crystal  symmetry  system  method  remark  result
titanium iridium silicide TiIrSi2  No. 26  (010)-oriented surface, 4.7 Å film  DFT-PBE  -  E_vac − E_F 4.78 eV
WIrO4  Cmmm  (100) surface, 9.8 Å film  DFT-PBEsol  -  average nearest-neighbor distance ⟨d_NN⟩ 1.938 angstrom; slab thickness between the outermost nuclei 9.270 angstrom; minimum interatomic distance 1.811 angstrom
PtPd2NiSiGe3  No. 6  -  PET-OMat-S (machine-learned potential)  -  G_Hill 47.11 GPa; Hill Young's modulus E_H 126.2 GPa; ω_max(Γ) of the simulation cell 379.9 1/cm; alloy formation enthalpy from the Pm parent compounds PtPd2NiGe4 and PtPd2NiSi4 6.322 meV/atom
ordered In0.5GaAl0.5O3  No. 146  Mg(Al) center, 1 in 4  DFT-PBE  -  a 5.160 angstrom; lattice parameter c 13.79 angstrom; mean dopant–neighbour distance over the 6 closest atoms 2.098 angstrom; relative change in volume per atom 1.658 %
rutile GeO2  P42/mnm  (100) surface, 15.6 Å film  revPBE  doubtful: it includes the strain energy of another functional's geometry  surface energy σ 0.58 J/m2
hexagonal close-packed ruthenium metal  -  (10-10)-oriented surface, 11.6 Å film  EAM (force field)  -  surface energy σ 2.93 J/m2
ordered HfS0.5SeTe0.5  -  atomically thin sheet  DFT-PBEsol  -  E_vac − E_F 4.90 eV
ordered CdSe0.5S0.5  No. 123  -  DFT-PBE  -  G_Hill 30.85 GPa; Hill Young's modulus E_H 80.16 GPa; alloy formation enthalpy from the Fm-3m parent compounds CdS and CdSe 15.24 meV/atom; Poisson's ratio (Voigt–Reuss–Hill average) 0.299; polycrystalline longitudinal sound velocity 4.146 km s⁻¹; transverse sound velocity v_t of the polycrystalline aggregate 2.220 km s⁻¹
titanium selenide Ti3Se4  No. 176  (0001)-oriented surface, 7.1 Å film  DFT (LDA)  doubtful: it includes the strain energy of another functional's geometry  surface energy σ 1.05 J/m2
MgCdSSe  P3m1  -  hybrid DFT (HSE06)  -  calculated largest E_g near the Fermi energy 2.782 eV; calculated highest occupied to lowest unoccupied eigenvalue gap 2.782 eV
Pd-Ni compound PdNi  No. 166  (11-20)-oriented surface, 5.3 Å film  DFT-PBE  doubtful: it includes the strain energy of another functional's geometry  surface energy σ 1.92 J/m2
Ga3Al2P2As3  R3m  (11-20) surface, 4.0 Å film  DFT-PBE  -  electron affinity (EA) 3.65 eV
ordered KCd0.5Zn0.5Bi  No. 187  (11-20)-oriented surface, 9.6 Å film  DFT-PBEsol  -  surface energy σ 0.36 J/m2
Au-Cu-Sn compound AuCu3Sn4  No. 164  (10-10)-oriented surface, 3.6 Å film  SevenNet-l3i5 (machine-learned potential)  -  surface energy σ 0.43 J/m2
fluorite-type Al2Cu  -  -  DFT (r2SCAN)  -  density of states within about 0.2 eV of the Fermi energy 0.271 states/eV per atom; mean Fermi speed 11.82 10⁵ m/s
In2AlP2Sb  No. 164  -  PET-MAD-S 1.6 (machine-learned potential)  -  B_0 71 GPa
ordered In0.4Ga0.6P0.2As0.8  No. 8  neutral As(In) center (next to 1 As and 3 P), 30-atom cell  DFT-PBE  -  maximum local spin moment 0.005 μB
ordered Na0.25Li0.75H2OCl  No. 12  -  SevenNet-0 (machine-learned potential)  -  G_Hill 10.76 GPa; Hill Young's modulus E_H 28.10 GPa; ω_max(Γ) of the simulation cell 3396 1/cm; alloy formation enthalpy from the Cmcm parent compounds LiH2OCl and NaH2OCl 1.914 meV/atom; Poisson's ratio (Voigt–Reuss–Hill average) 0.305; polycrystalline longitudinal sound velocity 4.694 km s⁻¹
Heusler MnCo2Sb  Fm-3m  -  DFT-PBEsol  -  a 5.931 angstrom; density 9.379 g cm⁻³; average nearest-neighbor distance ⟨d_NN⟩ 2.568 angstrom; minimum interatomic distance 2.568 angstrom
hercynite (iron(II) aluminate)  -  neutral Li(i) center, 28-atom cell  DFT-PBEsol  doubtful  density of states within about 0.4 eV of the Fermi energy 0.391 states/eV per atom
ordered Ga0.75Al0.25P0.25As0.75  No. 38  neutral As(i) center, 32-atom cell  DFT-PBE  -  maximum atomic displacement in the host lattice 1.228 angstrom
Zr3HfSe8  -  Cl substituting for Se (site 2 of 6) in a sheet, 1 in 24  DFT (r2SCAN)  doubtful  E_vac − E_F 4.94 eV
delafossite CuRhO2  -  (10-10)-oriented surface, 4.5 Å film  DFT-PBE  -  E_vac − E_F 5.57 eV
ordered Sc0.6Ga0.2In0.2N  No. 42  -  DFT-PBEsol  -  CBM effective mass 0.26 mₑ
Td-tungsten telluride  -  atomically thin sheet, 1 layer  rVV10  doubtful: it includes the strain energy of another functional's geometry  ΔH_f 0.13 eV/atom
platinum nickel sulfide Pt3NiS4  No. 47  (110)-oriented surface, 6.0 Å film  DFT-PBE  -  surface energy σ 0.53 J/m2
LaZn2InAs  P4/nmm  (100) surface, 4.7 Å film  MACE-MPA-0 (machine-learned potential)  -  surface energy σ 0.47 J/m2
cobalt nickel silicide CoNiSi4  No. 123  neutral H(i) center, 24-atom cell, from the pure elements  DFT (r2SCAN)  -  E_f 1.20 eV
ordered W0.75Mo0.25S0.5Te1.5  No. 6  -  DFT (r2SCAN)  -  density of states within about 0.4 eV of the Fermi energy 0.249 states/eV per atom
ordered In0.25Ga0.75Se  No. 11  atomically thin sheet, 2 layers  PBE+D3(BJ)  -  cleaving energy 0.31 J/m2
ordered Ga0.25Al0.75Sb  No. 160  Ge(Sb) center (site 1 of 4), 1 in 16  DFT (r2SCAN)  -  a 4.338 angstrom; lattice parameter c 42.68 angstrom; mean dopant–neighbour distance over the 4 closest atoms 2.485 angstrom; relative change in volume per atom -1.409 %
HfSSe  No. 156  atomically thin sheet, 3 layers  PBE+D3(BJ)  -  valence band maximum below the vacuum level 5.69 eV